rVV10 run on Ca2CdBr6 [C2/m] finished: volume per atom = 31.2 A^3/atom
PBEsol run on Sc2VC2 [C2/c] finished: volume per atom = 13.2 A^3/atom
r²SCAN+D3(BJ) run on C2H3HgClN [P21/m] finished: volume per atom = 13.8 A^3/atom
rSCAN run on CsMg4Bi3 [P4/mmm] finished: volume per atom = 34.2 A^3/atom
PET-OMat-S (machine-learned potential) run on MnFeSi8 [Cmmm] finished: volume per atom = 14.5 A^3/atom
HSE06 run on NaGdSe2 [R-3m], -0.8% (0001) biaxial strain finished: volume per atom = 26.0 A^3/atom
PBEsol run on CsBe4As3 [P4/mmm] finished: volume per atom = 18.3 A^3/atom
HSE12+SOC run on LaY2Rh3C6 [C2] finished: volume per atom = 13.8 A^3/atom